| formula | case | theory | remark | result |
|---|---|---|---|---|
| O transfer from RhO(chd)* to the Rh(100) surface, forming Rh(chd)* | chd: 1,3-cyclohexadiene | harmonic transition-state theory on optB88-vdW//rev-vdW-DF2 | the same calculation in rev-vdW-DF2 missed its lab check on barriers | base-10 logarithm of the forward reaction rate constant in s⁻¹ at 200 °C 10.8; base-10 logarithm of the forward reaction rate constant in s⁻¹ at 300 °C 11.2; base-10 logarithm of the forward reaction rate constant in s⁻¹ at 400 °C 11.5; log10 of the site-normalized backward rate constant in s⁻¹ at unit coverages, 300 °C 10.1 |
| the reaction CCCH2O* + O* → CCCHO* + OH* on Ir(100) | - | harmonic transition-state theory on r2SCAN+rVV10//rev-vdW-DF2 | the same calculation in rev-vdW-DF2 missed its lab check on barriers | log10 of the forward reaction rate per site in s⁻¹ at unit coverages and 200 °C -0.1; log10 of the forward reaction rate per site in s⁻¹ at unit coverages and 300 °C 2.2; log10 of the forward reaction rate per site in s⁻¹ at unit coverages and 400 °C 3.8; log10 of the site-normalized backward rate constant in s⁻¹ at unit coverages, 300 °C -2.1 |
| reaction Ru(chd)(CO)3* → Ru(chd)(CO)2* + CO* on Ru(10-15) precovered with 5.9 O per nm² | 1.69 nm² cell, chd: 1,3-cyclohexadiene | harmonic transition-state theory on rev-vdW-DF2 | this method missed its lab check on clean surfaces' barriers; a ligand is bound by another atom than usual; the layer rearranges into a higher form than its reference, and a lower one may exist; an adsorbed state may be short-lived; the search may have missed a lower arrangement of the layer; may be too fast, as any rise to the separated fragments isn't counted | base-10 logarithm of the forward reaction rate constant in s⁻¹ at 200 °C 12.0; base-10 logarithm of the forward reaction rate constant in s⁻¹ at 300 °C 12.1; base-10 logarithm of the forward reaction rate constant in s⁻¹ at 400 °C 12.2 |
| the reaction Mo((CH3)3CN)2(N(CH3)2)2* → Mo((CH3)3CN)2(N(CH3)2)* + N(CH3)2* on Mo(110) precovered with 9.1 CO per nm² | 1.75 nm² cell | harmonic transition-state theory on optB88-vdW//rev-vdW-DF2 | the same calculation in rev-vdW-DF2 missed its lab check on clean surfaces' barriers; may be too fast, as any rise to the separated fragments isn't counted | base-10 logarithm of the forward reaction rate constant in s⁻¹ at 200 °C 12.7; base-10 logarithm of the forward reaction rate constant in s⁻¹ at 300 °C 12.7; base-10 logarithm of the forward reaction rate constant in s⁻¹ at 400 °C 12.8 |